Computed values

alpha-quartz SiO2, complex formed by a vacancy on the O sublattice and a vacancy on the Si sublattice, charge -2, atom: O with 1 Si at 1.54 Å, 1.8 Å from the defect
functional: DFT-r2SCAN
ground-state Bader charge of O: -1.55 e
Δq_Bader(O) relative to the pristine bulk: 0.07 e

amorphous InGaZnO4 of low density (4.75 g/cm³), Zn atom (bonded to 4 O; 3.40 Å from the defect) at interstitial H (charge +1; as a hydroxyl; nearest metals Ga at 2.4 Å, In at 2.6 Å, Zn at 2.8 Å, Ga at 3.2 Å and Zn at 3.3 Å)
functional: LAK on r2SCAN geometries
remark: such values missed their lab check; a learned potential made the glass
⁶⁷Zn C_Q: 13.6 MHz